the gas-phase dissociation PO2H → P(O)H + O / B2GP-PLYP-D3(BJ)//ωB97X-D3(BJ) (remark: not checked against measurements) / 0 K bond dissociation energy: 5.77 eV
the gas-phase dissociation SiCl(OEt) → SiCl + OEt / PBE0-D3(BJ)//ωB97X-D3(BJ) (remark: not checked against measurements; a structure keeps a stray imaginary mode) / 0 K bond dissociation energy: 4.54 eV
gas-phase dissociation LaMe2(OH) → LaMe2 + OH / CCSD(T)//ωB97X-D3(BJ) (remark: not checked against measurements) / 0 K bond dissociation energy: 5.33 eV
gas-phase dissociation Rh(hfac) → Rh + hfac, hfac: hexafluoroacetylacetonato / r2SCAN-D4//ωB97X-D3(BJ) (remark: not checked against measurements; a ground state's spin is unsure; an atom's spin-orbit lowering may be too small) / 0 K bond dissociation energy: 3.77 eV
gas-phase dissociation BEt2Cl → BEt2 + Cl / ωB97M-V//ωB97X-D3(BJ) (remark: not checked against measurements) / 0 K bond dissociation energy: 5.44 eV
the gas-phase dissociation Nb(NtBu)Cl → NbCl + NtBu / ωB97M-V//ωB97X-D3(BJ) (remark: not checked against measurements) / 0 K bond dissociation energy: 5.31 eV
gas-phase dissociation Ru(allyl)I(CO) → Ru(allyl)I + CO / ωB97M-V//ωB97X-D3(BJ) (remark: not checked against measurements; far from the other functionals) / 0 K bond dissociation energy: 1.79 eV
gas-phase dissociation Ru(C2Me2)(CO)3 → Ru(CO)3 + MeC≡CMe, C2Me2: 2-butyne / PBE0-D3(BJ)//ωB97X-D3(BJ) (remark: not checked against measurements) / 0 K bond dissociation energy: 2.00 eV